Simulation summary

| formula | symmetry | theory | remark | total magnetic moment per atom [μ_B/atom] |
|---|---|---|---|---|
| Li4OCl2 | #139 | r2SCAN meta-GGA | - | 0.00 |
| Ce3EuErN5 | P-3m1 | r2SCAN meta-GGA | 4f moments left out; the magnetic order is undecided | 0.83 |